DFT results

We ran DFT-PBE on the Pd-Sn compound Pd5Sn3 (Pbam) and found that its mean atomic volume is 17.7 Å³/atom.